First-principles data

We ran r2SCAN+D4 on Cl1 Ga1 Te1 in Pnnm and found that its lowest optical phonon frequency is 21 cm-1, its highest phonon frequency at Γ with the non-analytical term correction is 382 cm-1, its total width Δω of the hyperbolic spectral ranges is 95 cm-1 and its lowest polar transverse optical phonon frequency ωTO is 82 cm-1. When BaPdIn in P213 is calculated with PBE, the magnetic moment per atom is 0.00 μB per atom. When S2 Sb2 Te1 in P2_1/c is calculated with r2SCAN+rVV10, the wavenumber of the lowest optical phonon at the Γ point is 15 cm-1 and the highest phonon frequency at Γ with the non-analytical term correction is 337 cm-1. We ran r2SCAN+rVV10 with independent particles and HSE06's gap, at 589 nm on the cesium gallium chloride CsGaCl4 in I4_1/a (gap: HSE06, wavelength: 589, thickness: 500) and found that its sub-direct-gap refractive index n(589 nm) is 1.64 and its birefringence Δn at 589 nm for a photon energy below the direct gap is 0.004. We ran r2SCAN on ThSi2-type BaGe2 in I4_1/amd and found that its theoretical density is 5.54 g/cm^3, its energy relative to competing phases is 50 meV/atom, its cohesion energy is 3.84 eV per atom and its N(EF) is 0.36 per eV per atom. Experiment gives it a density of 5.6 g/cm³ (alpha-ThSi2 type, high-pressure phase, measured density). We ran HSE06 on B2 Be1 O6 Th1 in C2/c and found that its calculated band gap Eg is 7.13 eV. When the bismuth tin telluride Bi2SnTe4 in R-3m is calculated with derived from perturbation theory for the dielectric response (r2SCAN), the maximum refractive index n over all polarization directions is 5.73 and the mean Born effective charge Z* of bismuth is 6.74 e. We ran r2SCAN+rVV10 on Pb2 Po1 Se1 in R-3m and found that its low-frequency dielectric constant is 575.3. When BaAl2TeI6 in P1 is calculated with r2SCAN, the magnetic moment per atom is 0.00 μB per atom. When K1 Lu1 O8 Pb2 Si2 in C2/c is calculated with a learned potential, on a structure that the potential relaxed and DFT didn't, the equilibrium volume V0 from ML force field relaxation only (no DFT relaxation) is 14.07 A^3/atom, the E_f (MLIP energy and geometry, not DFT-relaxed) is -2.669 eV per atom and the ΔE_MLIP vs. competing phases (MLIP-relaxed, not DFT-relaxed) is 29 meV/atom. When the cesium potassium copper oxide CsKCu2O2 in Amm2 is calculated with DD-r2SCANH with spin-orbit coupling, the calculated band gap Eg is 3.14 eV. We ran r2SCAN+rVV10 on Cu2 Ge1 Mg1 Se4 in Pc and found that its E_form is -0.56 eV per atom.